Calculated properties

| Compound | Symmetry | Functional | Remark | Result |
|---|---|---|---|---|
| AlInCuTe$_4$ | P222$_1$ | r2SCAN+rVV10 | - | net moment 0.00 μB per atom |
| Pd$_8$Co$_6$Hf | P$\bar{3}$ | DFT-r2SCAN | the magnetic order is undecided | largest atomic moment 2.02 μB; magnetisation 0.66 T; size of the spin polarisation at Fermi level 50 %; lead of parallel spins over the best other order 1 meV per magnetic atom |